DFT results

Task: estimate the DFT-r2SCAN result for Pb substituting for Ca in SrCaInN (space group Cmcm) (1 in 8).
Answer: density of states within about 0.4 eV of the Fermi energy 0.297 states/eV per atom

Task: estimate the r2SCAN-L result for Al2 Rh1 Ru3 Ti2 (space group Pmm2, orthorhombic).
Answer: density of states within about 0.4 eV of the Fermi energy 0.358 states/eV per atom

Task: estimate the DFT-r2SCAN result for a neutral Sn-site vacancy (5-fold site) in Ba2 Pd4 Sn3 Sr1 (space group P-4m2, tetragonal) (30-atom supercell).
Answer: density of states within about 0.4 eV of the Fermi energy 0.560 states/eV per atom

Task: estimate the DFT-PBEsol result for Sr2Au4Ge3Sb (space group C222).
Answer: density of states within about 0.4 eV of the Fermi energy 0.373 states/eV per atom

Task: estimate the DFT-r2SCAN result for In on the Sb site in enargite-type Cu3SbS4 (1 of 4 replaced).
Answer: density of states within about 0.4 eV of the Fermi energy 0.358 states/eV per atom

Task: estimate the DFT-r2SCAN result for neutral Co on the Sc site in Au1 Co4 Sc1 (space group F-43m, cubic) (24-atom supercell).
Answer: density of states within about 0.4 eV of the Fermi energy 0.818 states/eV per atom, spin polarization near EF -63.81 %, net spin magnetisation per cell 28.59 Bohr magnetons and largest on-site spin moment 2.078 Bohr magnetons

Q: What does DFT-PBEsol give for a neutral Mo-site vacancy (site 2 of 2) in molybdenum mononitride (MoN) (space group P63/mmc, hexagonal) (32-atom supercell)?
A: The density of states within about 0.4 eV of the Fermi energy is 0.394 states/eV per atom.

Task: estimate the optPBE-vdW result for Cd on the In site (site 1 of 3) in As1 In3 N1 Sb1 (space group Imm2, orthorhombic) (1 of 15 replaced).
Answer: density of states within about 0.4 eV of the Fermi energy 0.169 states/eV per atom

Task: estimate the DFT-r2SCAN result for Rh1 V1 (space group Cmmm, orthorhombic).
Answer: density of states within about 0.4 eV of the Fermi energy 0.772 states/eV per atom

Q: What does DFT-PBEsol give for Au on the Pt site (6-fold site) in Pt5 Pu1 (space group F-43m, cubic) (1 of 20 replaced) (remark: not the ground state)?
A: The density of states within about 0.4 eV of the Fermi energy is 1.695 states/eV per atom, the spin polarization near EF is 63.30 % and the largest on-site spin moment is 4.580 Bohr magnetons.

Task: estimate the SOGGA result for Ir substituting for Pt in ZrCoPt2 (space group P4/mmm) (1 in 16).
Answer: density of states within about 0.4 eV of the Fermi energy 0.657 states/eV per atom, spin polarization near EF -57.59 %, net spin magnetisation per cell 7.31 Bohr magnetons and largest on-site spin moment 0.986 Bohr magnetons

Q: What does HISS give for a neutral Pt-site vacancy in Cu3 Pt2 (space group P42/m, tetragonal) (40-atom supercell)?
A: The density of states within about 0.4 eV of the Fermi energy is 0.303 states/eV per atom.